r2SCAN+rVV10 run on LaRhPtAl2 (space group P4/nmm), (100) surface, 8.7 Å film (remark: doubtful: it includes the strain energy of another functional's geometry) finished: surface formation energy = 1.69 J m⁻²
r2SCAN run on Sn₂AlHf₅ (space group C2/c), neutral Sn on the Al site (SnAl), 32-atom cell finished: average nearest-neighbor outward relaxation at the defect site = 0.061 Å, greatest distance moved by any host atom = 0.071 Å